Calculations on orthorhombic NbMo (Imma) with rev-vdW-DF2 yield a density of states within about 0.2 eV of the Fermi level of 0.612 states/eV per atom and a mean Fermi velocity of 6.617 10⁵ m/s.
Calculations on orthorhombic KMg2InSe2S2 (Fmm2) with DFT (PBEsol) yield a mean electronic relative permittivity of 4.928 and a long-wavelength refractive index (mean over directions) of 2.220.
With r2SCAN+rVV10, we obtain for rhombohedral Pb3MoO6 (R-3) an electron effective mass of 0.51 electron masses.
With vdW-DF3-opt1, we obtain for tetragonal BeC2 (P4_2/mnm) a lowest optical phonon at the zone centre (negative if imaginary) of -417.9 cm⁻¹.
Calculations on tetragonal Cu2InAlS4 (I-4) with hybrid DFT (HSE06) yield a theoretical band gap of 2.11 eV.
Calculations on rhombohedral Zn2SnGeO6 (R3) with SevenNet-0+D3(BJ) (machine-learned potential) yield a shear modulus (Hill average) of 38.85 GPa, a Young's modulus (Hill average) of 107.8 GPa, an elastic constant C11 of 292.3 GPa, an elastic constant C12 of 153.7 GPa, an elastic constant C13 of 97.40 GPa and an elastic constant C33 of 205.4 GPa.
With HISS, we obtain for orthorhombic BaCd3O4 (Cmmm) a theoretical band gap of 1.52 eV.
Calculations on monoclinic Eu4PtPd (C2/m) with DFT (PBEsol) yield a density of states within about 0.2 eV of the Fermi level of 3.340 states/eV per atom, a spin polarisation near the Fermi level of 92.51 %, a shear modulus (Hill average) of 9.23 GPa, a Young's modulus (Hill average) of 24.34 GPa, a largest spin moment on one atom of 6.765 μB and a Poisson's ratio (Hill average) of 0.318.
Calculations on In2NAs (R3m) (on the lattice of In2NP) with DFT (r2SCAN) yield a density of states within about 0.2 eV of the Fermi level of 0.147 states/eV per atom, a Drude plasma energy (mean over directions) of 1.869 eV, a Drude plasma energy (in the basal plane) of 2.074 eV, a Drude plasma energy (along c) of 1.368 eV, a resistivity times mean free path, ρλ (mean over directions) of 62.03 10⁻¹⁶ Ω m² and a resistivity times mean free path, ρλ (in the basal plane) of 50.06 10⁻¹⁶ Ω m².
With DFT (r2SCAN), we obtain for monoclinic Sn2Cu (C2/c) a mean distance from the Sn site to its 12 nearest neighbours of 3.304 Å.
With DFT (PBEsol), we obtain for rhombohedral KZn2BO3Cl2 (R32) (+1.5% biaxial strain in the (0001) plane) a lowest optical phonon at the zone centre (negative if imaginary) of 46.25 cm⁻¹.
With DFT (PBEsol), we obtain for monoclinic Ga3AlN3Sb (Cm) (on the lattice of In3AlN3Sb) a density of states within about 0.2 eV of the Fermi level of 0.101 states/eV per atom.
Calculations on monoclinic Ga3AlN3As (Pm) (+2.4% biaxial strain in the (001) plane, other dimensions held) with DFT (r2SCAN) (remark: without LO-TO splitting) yield a highest zone-center phonon of 593 cm⁻¹.
Calculations on ZrTiZn10 (C2/m) with PET-OMat-S (machine-learned potential) yield a transverse speed of sound in a polycrystal of 2.609 km/s and an elastic Debye temperature of 345.7 K.
With AM05, we obtain for tetragonal FeRh2In (P4/mmm) (-3% uniaxial strain along [100]) a magnetic moment of 1.07 μB per atom.
Calculations on cubic Ca2Ge (Fm-3m) with LC-ωPBE yield a theoretical smallest direct gap of 5.090 eV.
Calculations on cubic MnRuNiAl (F-43m) with PET-OMat-S (machine-learned potential) (remark: without LO-TO splitting) yield a highest zone-center phonon of 312 cm⁻¹.
Calculations on cubic Mo4GeSn3 (P-43m) with SCAN (remark: doubtful: it includes the strain energy of another functional's geometry) yield a formation energy of 1.45 eV per atom.
With DFT (PBEsol), we obtain for Pd3InSn2 (Cmmm) a density of states within about 0.4 eV of the Fermi level of 0.360 states/eV per atom and a highest zone-centre vibration of the computed cell of 236.0 cm⁻¹.
Calculations on hexagonal TiZnAl (P-6m2) with DFT-LDA yield a volume of 14.6 Å³ per atom.
Calculations on tetragonal Sc3ZrSb2 (P-4m2) with MS0 yield a volume of 23.3 Å³ per atom.
Calculations on LaNaO2 (R-3m) with DFT (PBEsol) yield a volume of 19.7 Å³ per atom.
With r2SCAN+D4+SOC, we obtain for orthorhombic Sr2HgAs2 (Cmc2_1) an electron effective mass of 0.09 electron masses.
Calculations on orthorhombic Sr2OBr2 (Ibam) with r2SCAN+D3(BJ) (remark: doubtful: it includes the strain energy of another functional's geometry) yield a formation energy of -2.83 eV per atom.